Calculated properties

compound  symmetry  system  theory  result
intermetallic Y2IrGa3  P6_3/mmc  -  mBEEF  N(E) within ~0.4 eV of E_F 0.432 states/eV per atom
Ti2NiB2  P4/mbm  Pd substituting for Ni, 1 in 8  r2SCAN+rVV10  N(E) within ~0.4 eV of E_F 0.559 states/eV per atom
bcc Au  -  Rh_Au center, 1 out of 32  r2SCAN+SOC  N(E) within ~0.4 eV of E_F 0.348 states/eV per atom
intermetallic Ir3Rh5Sn4  Pm  -  hybrid DFT (HSE06)  N(E) within ~0.4 eV of E_F 0.431 states/eV per atom; mixing energy relative to Rh2Sn and Ir2Sn in the Pnma structure 1.077 meV/atom
manganese telluride MnTe2  Cmcm  Te_Mn (q = 0) center, 24-atom supercell  rVV10  N(E) within ~0.4 eV of E_F 0.407 states/eV per atom; spin polarisation near the Fermi level 6.77 %; total spin magnetic moment of the cell 3.263 μB; maximum atom-resolved spin moment 3.220 μB
Ba2YZrO6  C2/m  -  HISS  N(E) within ~0.4 eV of E_F 0.663 states/eV per atom
W2N3  -  C substituting for N (3-fold site) in a sheet, 1 in 21  DFT (PBEsol)  N(E) within ~0.4 eV of E_F 0.397 states/eV per atom
F1 S2 Sn1 Sr1  P4/nmm  -  PBEsol+D3(BJ)  N(E) within ~0.4 eV of E_F 0.194 states/eV per atom
4H-NbSe2  P-6m2  Te_Se center (site 1 of 4), 4.17% Te substitution  DFT (PBEsol)  N(E) within ~0.4 eV of E_F 0.751 states/eV per atom
intermetallic Be3Nb  R-3m  -  AM05  N(E) within ~0.4 eV of E_F 0.329 states/eV per atom
As2 Mo3 P6 W1  Cm  -  BEEF-vdW  N(E) within ~0.4 eV of E_F 0.202 states/eV per atom
intermetallic MgAg4Al2  R-3m  In_Mg center, 1 out of 4  DFT (r2SCAN)  N(E) within ~0.4 eV of E_F 0.288 states/eV per atom
tungsten phosphide WP2  Cmc2_1  Zn_W center, 1 out of 12  r2SCAN+D3(BJ)+SOC  N(E) within ~0.4 eV of E_F 0.210 states/eV per atom
tantalum niobium chromium carbide Ta3Nb2CrC6  P3m1  Mn_Cr center, 1 out of 4  DFT (r2SCAN)  N(E) within ~0.4 eV of E_F 0.317 states/eV per atom; spin polarisation near the Fermi level -1.64 %; total spin magnetic moment of the cell 9.245 μB; maximum atom-resolved spin moment 2.826 μB
intermetallic ScPd  Pm-3m  -  DFT (r2SCAN)  N(E) within ~0.4 eV of E_F 0.635 states/eV per atom
calcium iron nitride Ca6FeN5  P6_3/mcm  Cu_i (q = 0) center, 24-atom supercell  hybrid DFT (HSE06)  N(E) within ~0.4 eV of E_F 0.140 states/eV per atom; spin polarisation near the Fermi level 97.18 %; total spin magnetic moment of the cell 5 μB; maximum atom-resolved spin moment 2.200 μB
intermetallic Ag7Al  Fm-3m  Si_Al center, 1 out of 4  DFT (LDA)  N(E) within ~0.4 eV of E_F 0.260 states/eV per atom
Bi1 Sb1 Sc2  R-3m  Bi_Sb (q = 0) center, 28-atom supercell  hybrid DFT (HSE06)  N(E) within ~0.4 eV of E_F 0.132 states/eV per atom
intermetallic Ta3Mo5  Im-3m  W_Mo center (next to 8 Mo), 1 out of 20  DFT (PBEsol)  N(E) within ~0.4 eV of E_F 0.576 states/eV per atom
Nb4AuSiC2  P-6m2  P substituting for C, 1 in 8  DFT (r2SCAN)  N(E) within ~0.4 eV of E_F 0.478 states/eV per atom
B2 PdCu  Pm-3m  W_Cu center, 1 out of 16  OFR2  N(E) within ~0.4 eV of E_F 0.456 states/eV per atom
nickel silicide Ni7Si  Fm-3m  -  DFT (PBEsol)  N(E) within ~0.4 eV of E_F 1.265 states/eV per atom; spin polarisation near the Fermi level -34.30 %; maximum atom-resolved spin moment 0.528 μB
hexagonal ZrP  -  -  WC  N(E) within ~0.4 eV of E_F 0.309 states/eV per atom
TiCu2  Cmcm  (100) surface, 15.7 Å film  MS-PBEl  N(E) within ~0.4 eV of E_F 0.824 states/eV per atom
platinum nickel phosphide Pt6Ni5P  Immm  -  hybrid DFT (HSE06)  N(E) within ~0.4 eV of E_F 0.265 states/eV per atom; spin polarisation near the Fermi level -28.78 %; maximum atom-resolved spin moment 1.358 μB
Y4CuIn  P21/m  Sr substituting for Y (12-fold site), 1 in 16  rev-vdW-DF2  N(E) within ~0.4 eV of E_F 1.066 states/eV per atom
As1 Sc1 Se1 Y1  R3m  v_Se (q = 0) center, 52-atom supercell  DFT (LDA)  N(E) within ~0.4 eV of E_F 0.507 states/eV per atom
intermetallic V2Rh9Al  P4/mmm  Rh_V (q = 0) center, 48-atom supercell  HISS  N(E) within ~0.4 eV of E_F 0.494 states/eV per atom
Co4N  Pm-3m  Sb substituting for Co (12-fold site), 1 in 28  r2SCAN+rVV10  N(E) within ~0.4 eV of E_F 0.788 states/eV per atom; spin polarisation near the Fermi level -74.37 %; total spin magnetic moment of the cell 43.83 μB; maximum atom-resolved spin moment 2.114 μB
intermetallic TiCu2Al  Fm-3m  Hf_Ti center, 1 out of 8  DFT (r2SCAN)  N(E) within ~0.4 eV of E_F 0.406 states/eV per atom
intermetallic ZrPtGa2  Pnma  -  DFT (PBEsol)  N(E) within ~0.4 eV of E_F 0.249 states/eV per atom; Hill-averaged shear modulus G_H 79.00 GPa; Young's modulus (Voigt–Reuss–Hill average) 201.3 GPa; ν_H 0.274; aggregate compressional wave velocity V_P 4.857 km s⁻¹; S-wave velocity of the polycrystalline material 2.709 km s⁻¹
CaCu2P2  I4/mmm  As substituting for P, 1 in 18  DFT (r2SCAN)  N(E) within ~0.4 eV of E_F 0.247 states/eV per atom